Computed values

With revPBE, we obtain for the (11-20) surface of Ga4AlP5 (R3m) (7.6 Å film) (remark: doubtful: it includes the strain energy of another functional's geometry) a surface energy of 0.70 J m-2.
With PBEsol, we obtain for a TiHfGe2(010) slab (Amm2, no. 38) (t_film = 7.7 Å) (remark: doubtful: it includes the strain energy of another functional's geometry) a surface energy of 1.84 J m-2.
With EAM (force field), we obtain for a fcc Al(001) slab (t_film = 16.1 Å) a surface energy of 0.94 J m-2. When Al (Fm-3m) is measured, the mean surface energy is 1.1 J/m² (300 K, approximate).
With rigid-ion Morse (force field), we obtain for a ZnMgO2(010) slab (Pmc21, no. 26) (t_film = 11.4 Å) a surface energy of 1.23 J m-2.
With PET-OMat-S (machine-learned potential), we obtain for the (11-20) surface of FePd (R-3m) (9.5 Å film) a surface energy of 1.73 J m-2.
With PW91, we obtain for a cubic SrF2(111) slab (Fm-3m, no. 225) (t_film = 10.0 Å) a surface energy of 0.47 J m-2. Experiment gives the (111) surface of SrF2 (Fm-3m) a surface energy of 0.356 J/m² (single crystal, (111) face, cleavage).
Calculations on a NbYO4(100) slab (P21, no. 4) (t_film = 5.1 Å) with SevenNet-l3i5 (machine-learned potential) yield a surface energy of 0.82 J m-2.
With PET-OMat-S (machine-learned potential), we obtain for a Ga2NAs(11-20) slab (P3m1, no. 156) (t_film = 3.6 Å) a surface energy of 0.01 J m-2.
Calculations on a TiLuN2(110) slab (P4/mmm, no. 123) (t_film = 6.7 Å) with PBEsol yield a surface energy of 1.13 J m-2.
With PBE, we obtain for a VTa2C3(10-10) slab (P-3m1, no. 164) (t_film = 5.4 Å) a surface energy of 3.19 J m-2.
Calculations on a gamma AlTi(110) slab (t_film = 12.0 Å) with r2SCAN (remark: doubtful: it includes the strain energy of another functional's geometry) yield a surface energy of 1.77 J m-2.
With MACE-MPA-0 (machine-learned potential), we obtain for a Mo2Ta(110) slab (Fmmm, no. 69) (t_film = 5.3 Å) a surface energy of 3.07 J m-2.
Calculations on the (10-10) surface of RuNi (R-3m) (6.0 Å film) with LDA (remark: doubtful: it includes the strain energy of another functional's geometry) yield a surface energy of 3.07 J m-2.
With PBEsol, we obtain for a Pb2SnSiCGe3(010) slab (Amm2, no. 38) (t_film = 16.6 Å) a surface energy of 0.80 J m-2.
Calculations on a CrCuS2(11-20) slab (R3m, no. 160) (t_film = 5.3 Å) with LDA+U (remark: doubtful: it includes the strain energy of another functional's geometry) yield a surface energy of 0.95 J m-2.
With PBEsol, we obtain for an alpha-PtZr(001) slab (t_film = 12.8 Å) a surface energy of 2.12 J m-2.